Simulation summary

crystal & space group & system & theory & remark & smallest-magnitude principal value of the ⁷⁵As hyperfine tensor [MHz] & ⁷⁵As hyperfine principal component A2 (ordered by magnitude) [MHz] & largest-magnitude principal value of the ⁷⁵As hyperfine tensor [MHz] \\
\hline
zinc-blende GaAs & F-43m & Au on Ga's site, charge +1, spin 3/2, about C3v symmetry, nucleus: As with 4 Ga at 2.45 to 2.46 Å, 6.19 Å from the atom with the most spin, mean of 6 alike & hybrid DFT (HSE06) & the ground state is unsure; the isotropic part lacks core polarization; in a test radical the isotropic part was over 25% off the all-electron value & -1.64 & -2.09 & 16.0 \\